DFT results

monoclinic Hf2Sn2PtSe10 (Cm) was studied in r2SCAN+rVV10, where its mean layer spacing equals 6.210 Å. Within SevenNet-l3i5 (machine-learned potential), a neutral vacant O site in tetragonal Mg2BiO4 (I4_1/amd) (28-atom cell, from the pure elements) is found to have a defect formation enthalpy ΔH_f of 0.7 eV. Zn3CdHg2S6 (P1) was studied in vdW-DF3-opt1 (remark: doubtful: it includes the strain energy of another functional's geometry), where its Cd2HgS3–Zn2HgS3 mixing energy (Cmc21 endmembers as reference) equals 4.042 meV per atom. Within r2SCAN+SOC, a Li substitutional on Zn in trigonal FeZn2Al6 (P31m) (1 in 12) (remark: doubtful: it includes the strain energy of another functional's geometry) is found to have a substitution energy of 0.3 eV.